Computed values

[r2SCAN] CaScFe2Si2C (space group #8): bulk modulus = 96 GPa
[r2SCAN] Ba2Al7Si (space group #115): bulk modulus = 55 GPa
[r2SCAN] Ca3Au8Si3 (space group #12): bulk modulus = 90 GPa
[r2SCAN] HfTi2Al (space group #123): bulk modulus = 105 GPa